Computed values

[PBE+U] sarcopside Fe3P2O8 (space group P21/c): total magnetic moment per atom = 0.00 μ_B/atom
[PBEsol] Cr₄AlN₃ (space group P6₃/mmc, #194): total magnetic moment per atom = 0.75 μ_B/atom
[PBE] TiNbVN₃ (space group Imm2, #44): total magnetic moment per atom = 0.11 μ_B/atom
[r2SCAN] γ-Ni: total magnetic moment per atom = 0.70 μ_B/atom; vs expt.: saturation moment per atom = 0.6 μB (bulk value)
[PBEsol] NiSi (space group Cmmm, #65), with the lattice vectors of TiSi: total magnetic moment per atom = 0.00 μ_B/atom
[PBEsol] Fe₅Co₂Pd₂Ni (space group Amm2, #38), +2% uniaxial strain parallel to [100]: total magnetic moment per atom = 1.86 μ_B/atom
[LDA] VMoSe₂Te₂ (space group P3m1, #156), with the lattice vectors of WMoSe₂Te₂: total magnetic moment per atom = 0.11 μ_B/atom
[rev-vdW-DF2] CrPtTe₄ (space group P2/m, #10), under 8 GPa: total magnetic moment per atom = 0.46 μ_B/atom
[PBEsol+U] MgNiTi₂O₆ (space group R3, #146), +2% isotropic strain within the (0001) plane: total magnetic moment per atom = 0.20 μ_B/atom
[rev-vdW-DF2] WV3Se6Te2 (space group P3m1), on the lattice of WMo3Se6Te2: total magnetic moment per atom = 0.22 μ_B/atom
[r2SCAN] Fe₂SnSi (space group P6̄m2, #187), under 3 GPa: total magnetic moment per atom = 0.93 μ_B/atom
[PBE] CsYV₂O₆ (space group P4/mmm, #123): total magnetic moment per atom = 0.20 μ_B/atom